{"formula": "Cd1 Se1 Te1 Zn1", "sg": "R3m", "xc": "DFT-r2SCAN", "cell volume per atom [A^3/atom]": 28.7}